Calculated properties

With r²SCAN, we obtain for orthorhombic KPH$_{2}$ (Imm2) a heat of formation of -0.4 eV/atom. With r2SCAN+D3(BJ), we obtain for CaClI (C2/m) (at 0.5 GPa) a volume per atom of 33 Å³/atom. Calculations on orthorhombic MgYGaO$_{4}$ (Imma) with mBJ yield a calculated electronic band gap of 4.6 eV. Calculations on tetragonal Ti$_{3}$Cu$_{2}$ (I4/mmm) (pressure: 4 GPa) with optB88-vdW yield a volume per atom of 15 Å³/atom. With r²SCAN, we obtain for PtAl4 (R-3m) a crystal density of 6.433 g/cm^3, a mean NN distance of 2.676 Å, a unit-cell edge length a of 2.908 Å, a cell length c of 32.03 Å and an average Pt-site bond length (12 nearest neighbors) of 2.758 Å. With PET-OMat-S (machine-learned potential), we obtain for tetragonal BaZn$_{4}$GeSi$_{2}$ (P4/mmm) a volume per atom of 20 Å³/atom. With LDA, we obtain for ScMgLa2 (Pmm2, #25) a heat of formation of 0.0 eV/atom. With HSE06, we obtain for hexagonal FeGa$_{2}$Si (P6$_{3}$/mmc) (biaxially strained by -1.2% in the (0001) plane) a calculated electronic band gap of 0.0 eV. Measurements on Y2S3 (monoclinic, P21/m) find a density of 3.87 g/cm³ (theoretical density). Calculations on rhombohedral yttrium(III) sulfide (R$\bar{3}$) with r²SCAN yield a crystal density of 3.434 g/cm^3, a mean NN distance of 2.707 Å, a unit-cell edge length a of 6.890 Å, a cell length c of 19.34 Å and an average Y-site bond length (6 nearest neighbors) of 2.750 Å. Calculations on tetragonal Sc$_{2}$GaAl$_{2}$N$_{5}$ (I$\bar{4}$m2) (same cell size and shape as In$_{2}$GaAl$_{2}$N$_{5}$) with r²SCAN (remark: without LO-TO splitting) yield a highest Γ-point phonon frequency of 748 cm^-1. With optB88-vdW, we obtain for rhombohedral Mo$_{2}$Si$_{3}$C$_{5}$ (R3m) a density of states within about 0.2 eV of the Fermi energy of 0.338 states/eV per atom. Calculations on Hf4CuGeN2 (P-6m2) with r²SCAN yield a crystal density of 12.15 g/cm^3, a mean NN distance of 2.381 Å, a unit-cell edge length a of 3.214 Å, a cell length c of 13.41 Å and an average Cu-site bond length (12 nearest neighbors) of 2.991 Å. With TASK, we obtain for rhombohedral InGa$_{3}$As$_{2}$Sb$_{2}$ (R3m) (same cell size and shape as InAl$_{3}$As$_{2}$Sb$_{2}$) (remark: doubtful: the gap is so narrow that the bands may be crossed or inverted) a calculated electronic band gap of 0.1 eV. Calculations on tetragonal Sr$_{2}$CuZnO$_{4}$ (P4/mmm) with CHGNet 0.3.0 (machine-learned potential) yield a lowest zone-center optical phonon frequency (negative if imaginary) of 23.25 cm^-1. With OFR2, we obtain for tetragonal Hf$_{2}$WRu (P4/mmm) a density of states within about 0.2 eV of the Fermi energy of 0.768 states/eV per atom and a mean carrier speed at the Fermi energy of 5.403 10⁵ m/s. With DD-RSH-CAM, we obtain for monoclinic Ba$_{2}$Al$_{2}$O$_{5}$ (C2/m) a calculated electronic band gap of 6.8 eV.